Within r2SCAN, MnGe in P4/mmm is found to have a density of 6.95 g/cm³, an E_coh per atom of 3.58 eV per atom and a density of states at the Fermi level of 0.555 per eV per atom.
Within r2SCAN, KNiPS4 in #140 is found to have a density of 2.32 g/cm³, a formation energy ΔEcp relative to the most competing phases of -12 meV per atom and an E_coh per atom of 3.69 eV per atom.
Dy4O4(BO3)Cl in P21/c was studied in r²SCAN+rVV10, where its density equals 7.49 g/cm³ and its formation energy ΔEcp relative to the most competing phases equals -13 meV per atom.
Within r2SCAN, Mn8Al7Si9 in #99 is found to have a density of 5.15 g/cm³, a formation energy ΔEcp relative to the most competing phases of 21 meV per atom, an E_coh per atom of 4.16 eV per atom and a density of states at the Fermi level of 0.26 per eV per atom.